First-principles data

Crystal	Space group	System	measured	Method	Remark	Result
chalcopyrite AgAlSe2	I-42d, tetragonal	-	band gap 2.55 eV (chalcopyrite)	PBEsol+D3(BJ)	-	calculated Eg 1.15 eV
Ti2PtPdGa2	P-6m2	at 12 GPa	-	r²SCAN	-	average volume per atom 14.2 Å³/atom
ZrWV2	Fm-3m, cubic	-	-	r²SCAN	doubtful	electrical resistivity at 300 K 42.6 μΩ-cm
SiTe	Fm-3m	-	-	rSCAN	doubtful: it includes the strain energy of another functional's geometry	ΔE relative to Cmc21 313.4 meV atom⁻¹